At the GFN1-xTB (tight binding) level, Bi$_{2}$Se$_{3}$ [#159] (-1% biaxial strain in the (10-10) plane) shows an E$_{strain}$ of 1.349 meV atom⁻¹ and a mean biaxial stress (tension positive) of -0.875 GPa. According to r²SCAN+D4, C8H6Se2 [P21/c] (on the lattice of C8H6S2) has a hole effective mass (harmonic mean over directions) of 2.637 m0.